Calculations on S<sub>N</sub> (site 4 of 6) in Sc<sub>3</sub>Ga<sub>2</sub>AlN<sub>6</sub> [Cm] (1 of 18 replaced) with PBE yield a length of lattice vector a of 11.73 angstrom, a b lattice parameter of 3.393 angstrom, a c lattice constant of 7.883 angstrom, an average bond length at the dopant site (4 nearest neighbors) of 2.410 angstrom and a ΔV/V (per-atom volumes) of 1.805 %.
With r2SCAN, we obtain for Ta<sub>Ti</sub> (next to 4 Ge, 2 Si and 6 Ti) in TiVSiGe [Pmm2] (1 of 8 replaced) a length of lattice vector a of 2.914 angstrom, a b lattice parameter of 8.125 angstrom, a c lattice constant of 4.924 angstrom, an average bond length at the dopant site (12 nearest neighbors) of 2.798 angstrom and a ΔV/V (per-atom volumes) of 0.505 %.
Calculations on neutral V<sub>Al</sub> (site 3 of 5) in ordered Ga<sub>0.375</sub>Al<sub>0.625</sub>P<sub>0.5</sub>Sb<sub>0.5</sub> [R3m] (vs. pure elements, 48 atoms/cell) with PBE+D3(BJ) (remark: doubtful: it includes the strain energy of another functional's geometry) yield a defect formation energy of 2.8 eV.
With GFN1-xTB (tight binding), we obtain for neutral V<sub>Ge</sub> (site 2 of 3) in ordered Ge<sub>0.75</sub>Si<sub>0.25</sub> [P-6m2] (supercell of 32 atoms) a theoretical energy gap between occupied and unoccupied states of 0.000 eV.